With rev-vdW-DF2, we obtain for the reaction Rh(CH3C(CH2)CH3)(CO)2* → Rh(CO)2* + CH3C(CH2)CH3* on Al/Rh-terminated RhAl(110) a length of the breaking Rh-C bond in the transition state of 3.52 Å, an abs(ν_imag) at the TS, rigid slab of 44 1/cm, a q_ads(TS), net Bader charge of -1.18 e and a zero-point energy correction to the forward activation energy of -0.04 eV.